Simulation summary

Within DFT-r2SCAN, TaTiCo₆ (P6̄m2, hexagonal) is found to have a calculated band gap of 0.00 eV.

Within DFT (LDA), ScInAlN3 (P3m1) is found to have an elastic constant C33 of 463.0 GPa, an elastic constant C44 of 119.8 GPa, a Poisson's ratio (Hill average) of 0.252, a longitudinal speed of sound in a polycrystal of 8.208 km/s, a transverse speed of sound in a polycrystal of 4.730 km/s and an elastic Debye temperature of 716.5 K.